Calculated properties

crystal; case; theory; remark; result
amorphous SiO2 with 4.1 OH per nm²; "reaction [C4H9O3P]H* + HfCp2Me2 → [C4H9O3P]Hf(C5H5)2Me* + CH4 (HfCp2Me2 = bis(cyclopentadienyl)dimethylhafnium) at a full inhibitor layer of butylphosphonic acid (bound by BuPO3H2 + OH* → PC4H10O3* + H2O; 3.4 per nm²), 1.45 nm² cell, gas at 10 Pa"; transition-state theory on ωB97M-V//r2SCAN+rVV10; "not checked against measurements; one patch of a glass that a learned potential made; the slab has a lower form; with estimated vibrations"; "log10 of the net rate per site in s⁻¹, ignoring competing reactions (150 °C) 0.3; log10 of the net rate per site in s⁻¹, ignoring competing reactions (250 °C) 0.0; log10 of the net rate per site in s⁻¹, ignoring competing reactions (350 °C) -0.3"
amorphous Si3N4 with 4.3 NH2 and 4.3 NH per nm²; "reaction Ru(chd)(CO)3 → RuC9H8O3(NH2)* (in which the surface's Si-N bond parts, with what it took from the surface in brackets; Ru(chd)(CO)3 = tricarbonyl(1,3-cyclohexadiene)ruthenium) at a full inhibitor layer of acetic acid (bound by AcOH + NH2* → C2H3O2* + NH3; 4.3 per nm²), less one molecule per cell,, 1.16 nm² cell, gas at 10 Pa"; transition-state theory on ωB97M-V//r2SCAN+rVV10; "not checked against measurements; its edge-sharing tetrahedra may be unusually reactive; one patch of a glass that a learned potential made; the product can fall back, so it assumes a further step that takes 1 s; the slab has a lower form; with estimated vibrations"; "log10 of the net rate per site in s⁻¹, ignoring competing reactions (150 °C) -11.0; log10 of the net rate per site in s⁻¹, ignoring competing reactions (250 °C) -9.6; log10 of the net rate per site in s⁻¹, ignoring competing reactions (350 °C) -9.7"
clean W(110); "reaction Mo(CO)6 → Mo(CO)5* + CO* at a full inhibitor layer of benzaldehyde (bound by benzaldehyde → C7H5O* + ½ H2; 2.0 per nm²), less one molecule per cell,, A = 1.48 nm², P = 10 Pa"; transition-state theory on rev-vdW-DF2//r2SCAN+rVV10; "not checked against measurements; from a constrained structure, not a true saddle; with estimated vibrations"; "log10 of the net rate per site in s⁻¹, ignoring competing reactions (150 °C) 4.2; log10 of the net rate per site in s⁻¹, ignoring competing reactions (250 °C) 4.1; log10 of the net rate per site in s⁻¹, ignoring competing reactions (350 °C) 4.0"
amorphous Al2O3 with 7.2 OH per 100 Å² of surface; "reaction O-[C2H5]* + MoO2Cl2 → O-MoOCl2(O[C2H5])* at a full inhibitor layer of iodoethane (bound by EtI + H* → C2H5* + HI; 4.5 per nm²), less one molecule per cell,, A = 1.11 nm², P = 10 Pa"; transition-state theory on ωB97M-V//r2SCAN+rVV10; "not checked against measurements; one patch of a glass that a learned potential made; the slab has a lower form; with estimated vibrations"; "log10 of the net rate per site in s⁻¹, ignoring competing reactions (250 °C) -16.5; log10 of the net rate per site in s⁻¹, ignoring competing reactions (400 °C) -13.0; log10 of the net rate per site in s⁻¹, ignoring competing reactions (550 °C) -10.8"
amorphous HfO2 with 6.7 OH per 100 Å² of surface; "reaction Hf(NMe2)4 → HfC8H24N4(H)* (in which the surface's O-H bond parts, with what it took from the surface in brackets; Hf(NMe2)4 = tetrakis(dimethylamido)hafnium), A = 1.19 nm², P = 10 Pa"; transition-state theory on ωB97M-V//r2SCAN+rVV10; "r2SCAN+rVV10 missed its lab check on sticking probabilities; from a constrained structure, not a true saddle; includes a rearrangement of the surface; one patch of a glass that a learned potential made; the product can fall back, so it assumes a further step that takes 1 s; with estimated vibrations"; "log10 of the net rate per site in s⁻¹, ignoring competing reactions (150 °C) 4.1; log10 of the net rate per site in s⁻¹, ignoring competing reactions (250 °C) 4.1; log10 of the net rate per site in s⁻¹, ignoring competing reactions (350 °C) 3.7; log10 of the net rate per site in s⁻¹, ignoring competing reactions (450 °C) 0.6"
amorphous TiO2 with 4.1 OH per 100 Å² of surface; reaction O-H* + MoCp2H2 → O-MoH(C5H5)2* + H2 (MoCp2H2 = bis(cyclopentadienyl)dihydridomolybdenum), A = 1.46 nm², P = 10 Pa; transition-state theory on r2SCAN+rVV10; "this method missed its lab check on sticking probabilities; one patch of a glass that a learned potential made"; "log10 of the net rate per site in s⁻¹, ignoring competing reactions (150 °C) -2.6; log10 of the net rate per site in s⁻¹, ignoring competing reactions (250 °C) -1.0; log10 of the net rate per site in s⁻¹, ignoring competing reactions (350 °C) -0.7; log10 of the net rate per site in s⁻¹, ignoring competing reactions (450 °C) -0.5"
clean Cu(111); "reaction [C6H6N]* + RuCp2 → C5H5* + [C6H6N]Ru(C5H5) (RuCp2 = bis(cyclopentadienyl)ruthenium) at a full inhibitor layer of aniline (bound by aniline → C6H6N* + ½ H2; 5.4 per nm²), less one molecule per cell,, A = 1.48 nm², P = 10 Pa"; transition-state theory on r2SCAN+rVV10; "not checked against measurements; a higher saddle may lie on the way; a lower path may exist; an inhibitor lifts off the surface, over an unknown barrier; from a constrained structure, not a true saddle; with estimated vibrations"; "log10 of the net rate per site in s⁻¹, ignoring competing reactions (150 °C) -40.0; log10 of the net rate per site in s⁻¹, ignoring competing reactions (250 °C) -32.3; log10 of the net rate per site in s⁻¹, ignoring competing reactions (350 °C) -27.1"
clean TiN(100) surface; "reaction Ru(C6H6)(chd) → Ru(chd)* + C6H6* (Ru(C6H6)(chd) = (benzene)(1,3-cyclohexadiene)ruthenium) at a full inhibitor layer of acetic acid (bound by AcOH → C2H3O2* + ½ H2; 5.6 per nm²), less one molecule per cell,, A = 1.78 nm², P = 10 Pa"; transition-state theory on optB88-vdW//r2SCAN+rVV10; "not checked against measurements; a by-product's leaving isn't counted; from a constrained structure, not a true saddle; its electronic state is in doubt; the product can fall back, so it assumes a further step that takes 1 s; with estimated vibrations"; "log10 of the net rate per site in s⁻¹, ignoring competing reactions (150 °C) -0.9; log10 of the net rate per site in s⁻¹, ignoring competing reactions (250 °C) -3.1; log10 of the net rate per site in s⁻¹, ignoring competing reactions (350 °C) -4.6"